Formula  Case  Method  Remark  pre-modification mean ICOHP of the back bonds to La that survive, at surface O that becomes bonded to 1 added H [eV]  Average O-La back-bond ICOHP after surface modification (unbroken bonds, surface O with 1 added H) [eV]
(0001) surface of hexagonal La2O3, initially bare, after adsorbing 3.3 HBr per square nanometre  surface area of 1.20 nm² per cell  r2SCAN+rVV10  a rebuilt layer, which a real surface needn't reach; from a provisional projection  -4.56  -2.73